Simulation summary

We ran r²SCAN with HSE06 band edges on a substitutional antimony impurity at the aluminum site (SbAl) in alpha-AlF₃ [R-3c] (with the pure elements as reservoirs) (remark: not checked against measurements) and found that its formation energy with the Fermi level at midgap is 7.78 eV and its favored charge state for the Fermi level at the gap center is 0.00 e.